DFT results

- stannite Cu2ZnSiTe4 (I-42m): r2SCAN theoretical density 5.71 g/cm3, energy above the convex hull of competing phases 9 meV/atom, atomisation energy per atom 3.11 eV per atom; vs experiment: density 5.77 g/cm³ (stannite, 300 K, X-ray)
- Sr11EuBi12Cu12S36 (Pm): r2SCAN (remark: the magnetic order is undecided) maximum atomic magnetic moment μ$_{max}$ 6.85 Bohr magnetons, saturation magnetization 0.05 T, min(E$_{non}$-FM) − E$_{FM}$ 0.0 meV per magnetic atom
- cubic Sr$_6$Zn$_3$In$_2$Sn$_2$Se$_{16}$ (I2$_1$3): r²SCAN+rVV10 cell volume per atom 28 Å3/atom
- rhombohedral CaUO$_4$: r2SCAN high-frequency dielectric constant ε$_∞$ (r2SCAN) 5.63